Interstitial Ta in alpha-Al2O3 [R-3c] (net spin 2 μB at charge -1 and 1 μB at charge -2, in a metastable form at charge -2) was studied in r²SCAN (remark: one charge is never the lowest (negative U); the spin is unsure; this method missed its lab check), where its (-2/-1) level relative to the valence band maximum equals 6.33 eV and its (-2/-1) level's depth below the conduction band minimum equals 0.82 eV.

The Mn–Zn complex (Mn<sub>Ga</sub>–Zn<sub>Ga</sub>) in wurtzite gallium(III) nitride (charge -1, spin 2, about Cs symmetry, nucleus: Ga with 4 N at 1.92 to 1.95 Å, 3.2 Å from the atom with the most spin, mean of 2 alike) was studied in PBEsol on HSE06 geometries (remark: the isotropic part lacks core polarization), where its A<sub>iso</sub>(⁶⁹Ga) equals 16.9 MHz and its anisotropic part (A∥ − a<sub>iso</sub>)/2 of the ⁶⁹Ga hyperfine interaction equals 0.98 MHz.

The band of the Hf-H stretch of HfH bonded to two Cl and two O (one mode per cell) at the reacting site after the step O-HfCl3* + H2 → O-HfHCl2* + HCl (earlier: HfCl4 binds at O-H and loses Cl as HCl) on (101)-oriented alpha-cristobalite SiO<sub>2</sub> with 4.9 Q3 Si-OH surface sites per nm² (cell covering 1.6 square nanometres) was studied in PBEsol (remark: not checked against measurements; the product may have lower forms; rough, from few k-points), where its total in-plane IR intensity per cell (both components added) equals 650 km/mol.

An O atom (neighbours Ga at 1.89 Å (which has 5 O), Zn at 1.95 Å (4 O), Zn at 2.12 Å (4 O), Ga at 2.17 Å (4 O); 2.84 Å from the defect) at an O vacancy with one H 2.4 Å away (charge 0; as H on metal; the missing O was bonded to 1 Ga and 2 Zn; the metals nearest to the vacant site are Zn at 1.6 Å, Ga at 1.8 Å, Ga at 2.7 Å, Zn at 2.9 Å and Zn at 3.4 Å) in amorphous In-Ga-Zn oxide (In:Ga:Zn = 1:3:6) was studied in HSE06 on r2SCAN geometries (remark: not checked against measurements; a learned potential made the glass; this form is never the stable one in HSE06), where its ¹⁷O isotropic hfcc equals -62.7 MHz, its ¹⁷O HFC tensor principal value of least magnitude equals -49.5 MHz, its intermediate-magnitude principal value of the ¹⁷O hyperfine tensor equals -50.0 MHz and its ¹⁷O hyperfine coupling A<sub>zz</sub> (largest-magnitude principal value) equals -88.7 MHz.

the reaction of TiCl<sub>4</sub> with HBr to form TiBrCl<sub>3</sub> and HCl in the gas phase was studied in r2SCAN-D4//ωB97X-D3(BJ) (remark: the same calculation in ωB97M-V missed its lab check on activation energies), where its ΔH‡(298 K) relative to separated reactants on the singlet surface equals 38.8 kJ/mol.

The Mg–S complex (Mg<sub>Al</sub>–S<sub>N</sub>) in wurtzite aluminum nitride [No. 186] (charge +1, spin 1/2, about Cs symmetry, nucleus: Al with 4 N at 1.87 to 1.90 Å, 1.9 Å from the atom with the most spin, mean of 2 alike) was studied in r2SCAN on HSE06 geometries (remark: the isotropic part lacks core polarization), where its ²⁷Al isotropic hyperfine coupling constant equals -24.7 MHz and its axial part b of the aluminum-27 hyperfine interaction (A∥ = A<sub>iso</sub> + 2b) equals 0.49 MHz.

a shorted capacitor of wurtzite Al0.67Sc0.33N (0001) between Ti-ended TiN(111) electrodes (8 cation planes thick, ordered alloy with zigzag chains of the rarer cation, rock-salt TiN strained to fit the film, abrupt single-domain model, with 1/3 H added for each outermost cation at its top interface, polarized away from the top interface) was studied in RPBE on r2SCAN+rVV10 geometries (remark: the same calculation in HSE06 missed its lab check; the electrode is strained by up to 5.6%), where its electron SBH at the interface on the tail side of the polarization vector equals 0.67 eV, its φ<sub>Bn</sub> at the interface where P points from the film into the electrode equals 1.63 eV, its Schottky barrier for holes Φ<sub>Bp</sub> (P away from the contact) equals 2.41 eV and its hole barrier height for polarization directed toward the interface equals 1.45 eV.

An O atom (bonded to 1 In and 3 Zn at 1.97 to 2.14 Å) in amorphous In-Ga-Zn oxide (In:Ga:Zn = 1:1:4) (defect-free, quenched sample 6) was studied in r²SCAN (remark: such values missed their lab check; a learned potential made the glass), where its ¹⁷O QCC (C_Q) equals -2.10 MHz and its EFG tensor asymmetry equals 0.43.

Within r²SCAN, (Mg, Ti) co-doped layered hexagonal Al<sub>0.67</sub>Sc<sub>0.33</sub>N with 4.17% Mg and 4.17% Ti on the cation sites, layers held flat (fully relaxed Al<sub>28</sub>Sc<sub>16</sub>Ti<sub>2</sub>Mg<sub>2</sub>N<sub>48</sub> supercell, one special quasi-random structure) (remark: not checked against measurements) is found to have an energy relative to the wurtzite phase of 51.8 meV per formula unit.

CdTe (F-43m) with Sb replacing 6.25% of the Te atoms (9.0×10²⁰ cm⁻³) (without spin-orbit coupling, r2SCAN+rVV10 cell size and shape kept as before doping, periodically spaced neutral dopants) was studied in TASK on r2SCAN geometries (remark: not checked against measurements), where its Bloch spectral weight of the unfolded band at the Fermi level E<sub>F</sub> equals 61 %, its contribution of antimony orbitals to the band on the Fermi surface (FS) equals 23 % and its projected weight of the undoped band on the atom to be replaced, at the Fermi surface equals 5.2 %.

Within PBE0-D3(BJ)/SMD//B3LYP-D4, the aqueous cleavage of the Si-Ge bond of Si(GeH3)(OH)F-GeH3 (a cluster model of SiGe) by F⁻ (3 further explicit waters, etchant at 1 mol/L, associative path) (remark: this method missed its lab check) is found to have a ΔG of the reactant complex vs. separated reactants (25 °C) of 14.4 kJ/mol, a Gibbs free energy of the first intermediate (adduct) relative to the separated reactants at 25 °C of 8.3 kJ/mol, a ΔG<sub>TS2</sub> relative to the free reactants (Si-Ge breaking, T = 25 °C) of 32.9 kJ/mol, a Gibbs free energy change at 25 °C from the separated reactants to the second intermediate, with the bond broken and a new group bonded to the central atom of 16.5 kJ/mol, a Gibbs free energy of TS3 (H transfer) relative to the separated reactants at 25 °C of 17.8 kJ/mol and a product-complex free energy at 25 °C, referenced to the free reactants of -71.8 kJ/mol.

Within ωB97M-V/SMD//B3LYP-D4, transition state no. 3 in the aqueous OH⁻ reaction that cleaves the homonuclear Si-Si bond of SiH<sub>2</sub>(SiH<sub>3</sub>)-SiH<sub>3</sub>, a silicon cluster model (1 further explicit water, etchant at 1 mol/L, associative path; at this point: H transfer) is found to have an IAO atomic charge at the Si centre of 0.85 e and an IAO charge on the leaving Si of -0.03 e.